r2SCAN+U predicts that triclinic Cs2CuFe3F12 (P-1) has a 2p-projected electron count per F site in the occupied bands of 5.7 and a mean energy of the filled fluorine 2p states measured from the valence band edge of -5.32 eV.

r²SCAN predicts that rhombohedral LiBiSeS (R3m) has a shortest Li–S distance of 2.71 angstrom, a shortest Bi–S distance of 2.86 angstrom and a shortest Li–Se distance of 2.89 angstrom.